Simulation summary

According to PBEsol on r2SCAN+rVV10 geometries, a freestanding HfO2 membrane with (-111) faces and 6 cation layers, derived from the monoclinic P21/c polymorph (bare, doped with 1 Ce for Hf per 44 Å² cell, dopants in the middle layers) (remark: not checked against measurements) has a solution energy (taking up fluorite CeO2 and giving off monoclinic HfO2) of 0.918 eV per Ce and an absolute value of the change in the vacuum potential jump on dopant incorporation of 0.04 eV.